Within DFT-r2SCAN, ClFK (I4/mmm) is found to have a shear modulus of 9 GPa and a Young's modulus of 24 GPa. HO3V (P2_1/c) was studied in r2SCAN+U+rVV10, where its shear modulus equals 35 GPa and its Young's modulus equals 82 GPa. Within DFT-r2SCAN, As14In19Te7 (P31m) is found to have a shear modulus of 17 GPa and a Young's modulus of 45 GPa. CrSiTb (P-62m) was studied in DFT-r2SCAN, where its shear modulus equals 64 GPa and its Young's modulus equals 154 GPa.